First-principles data

K2LiInMo3O12 (space group P21)
functional: DFT (r2SCAN)
bulk over shear modulus: 1.88
longitudinal sound speed: 4.34 km/s
transverse sound speed: 2.42 km/s
mean sound speed: 2.70 km/s
Debye temperature: 314 K
minimum lattice thermal conductivity: 0.78 W/(m K)